{"formula": "bare CoSi2(111), ending in a Si-Co-Si trilayer", "case": "surface Co atom (bonded to 7 Si, and to N of the adsorbate; 0.4 Å below the adsorbate-free surface's top heavy atom) beside intact adsorbed benzotriazole, coverage 0.91 per nm²", "xc": "r2SCAN+rVV10", "distance from Co to its nearest bonded Si neighbour [Å]": 2.31, "longest Co-Si bond distance [Å]": 2.46, "cobalt–nitrogen bond distance to the adsorbate [Å]": 1.87}